DFT results

DFT (r2SCAN) run on silver tantalum fluoride Ag3TaF8 (C2/c, no. 15) finished: splitting of the top two valence bands = 0.00 eV
DFT (r2SCAN) run on NbIrSn (F-43m) finished: splitting of the top two valence bands = 0.00 eV
r2SCAN+rVV10 run on RbK2Cu3Sb2 (R-3m) finished: splitting of the top two valence bands = 0.00 eV
DFT (r2SCAN) run on calcium zinc tin fluoride Ca2ZnSnF8 (P2/m, no. 10) finished: splitting of the top two valence bands = 2.39 eV
DFT (r2SCAN) run on rubidium actinium hafnium oxide Rb3Ac3HfO8 (R-3m, no. 166) finished: splitting of the top two valence bands = 0.00 eV
r2SCAN+rVV10 run on RbSnI2Br (P21/m) finished: splitting of the top two valence bands = 0.10 eV
r2SCAN+rVV10 run on Sr8P5F (I-4, no. 82) finished: splitting of the top two valence bands = 0.00 eV
DFT (r2SCAN) run on cesium thallium aluminum fluoride Cs2TlAl3F12 (R-3m, no. 166) finished: splitting of the top two valence bands = 1.74 eV
r2SCAN+rVV10 run on Ba6Ge2NH (P2_1/c, no. 14) finished: splitting of the top two valence bands = 0.00 eV
r2SCAN+rVV10 run on C13H10ClNO (P-1, no. 2) finished: splitting of the top two valence bands = 0.00 eV
DFT (r2SCAN) run on Y4Ti3GeO14 (R-3m, no. 166) finished: splitting of the top two valence bands = 0.13 eV
DFT (r2SCAN) run on potassium calcium mercury fluoride K3CaHg2F9 (P-3m1, no. 164) finished: splitting of the top two valence bands = 0.00 eV
r2SCAN+rVV10 run on Rb2NaAsBr6 (P2_1/c, no. 14) finished: splitting of the top two valence bands = 0.00 eV
r2SCAN+rVV10 run on barium indium arsenide Ba3In2As4 (Pnnm, no. 58) finished: splitting of the top two valence bands = 0.13 eV
r2SCAN+rVV10 run on Ag2RuO2F4 (C2/m) finished: splitting of the top two valence bands = 0.35 eV
r2SCAN+rVV10 run on potassium silver indium chloride KAg2InCl6 (R3, no. 146) finished: splitting of the top two valence bands = 0.00 eV
r2SCAN+rVV10 run on RaAsH (R3m, no. 160) finished: splitting of the top two valence bands = 0.00 eV
DFT (r2SCAN) run on Li4B9S9 (P-1, no. 2) finished: splitting of the top two valence bands = 0.16 eV
DFT (r2SCAN) run on Y4N2Se2S (C2/m, no. 12) finished: splitting of the top two valence bands = 0.45 eV
r2SCAN+rVV10 run on CsScSe4 (P4/nbm) finished: splitting of the top two valence bands = 0.87 eV
DFT (r2SCAN) run on cesium thallium lead fluoride Cs2TlPb2F7 (C2/m, no. 12) finished: splitting of the top two valence bands = 0.32 eV
r2SCAN+rVV10 run on KZnSb (P63/mmc) finished: splitting of the top two valence bands = 0.00 eV
DFT (r2SCAN) run on PbSn(AsO4)2 (C2/m) finished: splitting of the top two valence bands = 0.04 eV
DFT (r2SCAN) run on terbium indium sulfide Tb3InS6 (Pnnm, no. 58) finished: splitting of the top two valence bands = 0.00 eV